## TiMgN2 (#166)
PBEsol results
volume: 9.7 Å³ per atom

## HfScSi (Ima2)
PET-OMat-S (machine-learned potential) results
shear modulus (Hill average): 63.29 GPa
Young's modulus (Hill average): 157.1 GPa
Poisson's ratio (Hill average): 0.241
longitudinal speed of sound in a polycrystal: 5.067 km/s
transverse speed of sound in a polycrystal: 2.959 km/s
elastic Debye temperature: 364.5 K

## NiCu2Al3 (P-3m1)
LDA results
density of states within about 0.2 eV of the Fermi level: 0.196 states/eV per atom

## AlCaF6 (#225), [111] axis strained uniaxially by +0.75%
HSE06 results
volume: 16.6 Å³ per atom